DFT results

Within HSE06, Li6NCl3 (space group No. 164) is found to have a formation energy of -1.33 eV atom⁻¹.